DFT results

Q: What does DFT (r2SCAN) give for Li2Lu2Pd2SiGe [P3m1, no. 156] (3 + 3 superlattice)?
A: The volume is 16.1 Å³/atom.

Q: What does DFT (PBEsol) give for TaNbPd6 [Pmm2, no. 25] (1 + 1 superlattice)?
A: The formation energy is -0.48 eV/atom.

Task: estimate the PET-MAD-S 1.6 (machine-learned potential) result for K2Na2PoTe [P4/nmm] (2 + 2 superlattice).
Answer: volume 35.6 Å³/atom

Q: What does PET-OMat-S (machine-learned potential) give for Hf3Ti3Au2 [Pmma, no. 51] (2 + 2 superlattice)?
A: The volume is 19.1 Å³/atom.

Q: What does DFT (r2SCAN) give for Sc2SbS [R-3m, no. 166]?
A: The lattice constant a is 3.886 Å, the lattice constant c is 19.55 Å, the density is 4.751 g/cm³, the mean distance to the nearest neighbour is 2.720 Å and the mean distance from Sb to its 6 nearest neighbours is 2.889 Å.

Q: What does r2SCAN+rVV10+SOC give for a sheet of PbAt2 (two layers, parallel, At over a deeper At)?
A: The ionization energy is 5.22 eV.

Q: What does MACE-MPA-0 (machine-learned potential) give for BaSrO4 [P-1, no. 2] (2 + 2 superlattice)?
A: The shear modulus (Hill average) is 36.17 GPa, the Young's modulus (Hill average) is 93.10 GPa, the Poisson's ratio (Hill average) is 0.287, the longitudinal speed of sound in a polycrystal is 4.975 km/s, the transverse speed of sound in a polycrystal is 2.720 km/s and the elastic Debye temperature is 355.7 K.

Task: estimate the hybrid DFT (HSE06) result for Ga2Se2S [I41md].
Answer: formation energy -0.71 eV/atom

Task: estimate the hybrid DFT (HSE06) result for FrKAgAuTe2 [P-3m1] (2 + 2 superlattice).
Answer: formation energy -0.73 eV/atom

Q: What does DFT (r2SCAN) give for Rb2MnBr4 [I4/mmm, no. 139] (remark: not the ground state)?
A: The largest spin moment on one atom is 4.625 μB and the orbital moment of the most magnetic element is 0.004 μB.

Task: estimate the PET-OMat-S (machine-learned potential) result for ScSe2 [P4/nmm, no. 129].
Answer: volume 20.6 Å³/atom

Q: What does PET-OMat-S (machine-learned potential) give for LaScZr2P4 [P2/m, no. 10] (1 + 1 superlattice)?
A: The formation energy is -1.42 eV/atom.